NbV4Pt5 (space group P4/mmm), (110)-oriented surface, slab thickness = 7.6 Å; DFT (PBEsol); average DOS within approximately ±0.2 eV of the Fermi level 1.273 states/eV per atom
Co3AuSn2 (space group P-3m1), (10-10) surface, 7.5 Å film; PBEsol+SOC; E_vac − E_F 4.55 eV
Ta2PdS6 (space group C2/m), Zr-on-Ta substitution, on 1 of 6 sublattice sites; PET-OMAD-S (machine-learned potential) (remark: doubtful: it includes the strain energy of another functional's geometry); substitution energy E_sub -0.78 eV
Ti4SnPN2 (space group P-6m2); r2SCAN+rVV10; average DOS within approximately ±0.4 eV of the Fermi level 0.513 states/eV per atom
Ti8C3N2 (space group C2/m); HSE06 hybrid DFT; average DOS within approximately ±0.4 eV of the Fermi level 0.349 states/eV per atom
BaZnGa (space group P-6m2), Li-on-Ga substitution, on 1 of 8 sublattice sites; optB88-vdW; average DOS within approximately ±0.4 eV of the Fermi level 0.839 states/eV per atom
SrAgP (space group P63/mmc), Ge substituting for P, 1 in 8; HSE06 hybrid DFT (remark: doubtful); calculated largest energy gap near the Fermi level 0.547 eV
WTi2Si2C5 (space group R3m); r2SCAN meta-GGA; enthalpy of formation -0.08 eV per atom
La6Ag2Zn (space group P-3m1); PET-MAD-S 1.6 (machine-learned potential); VRH shear modulus G 6.39 GPa; E_VRH 18.11 GPa; single-crystal elastic constant C11 46.14 GPa; single-crystal elastic constant C12 32.41 GPa; single-crystal elastic constant C13 26.44 GPa; single-crystal elastic constant C33 71.15 GPa
Po (polonium) (space group R-3m), (10-10)-oriented surface, slab thickness = 12.4 Å; SG4; average DOS within approximately ±0.2 eV of the Fermi level 0.403 states/eV per atom
CaLaO4 (space group Cm), (010)-oriented surface, slab thickness = 4.0 Å; HLE17; E_vac − E_F 6.11 eV
Ag4Sn (space group I4/m), (110)-oriented surface, slab thickness = 9.2 Å; DFT (PBEsol); surface energy σ 1.09 J m⁻²